Calculated properties

AM05 predicts that Cs2AsP2 in C2/m has a volume of 37.7 Å³ per atom.